CrIr (P4/mmm, tetragonal), (101) face, 10.7 Å film / r²SCAN (remark: doubtful) / surface energy 1.85 J/m²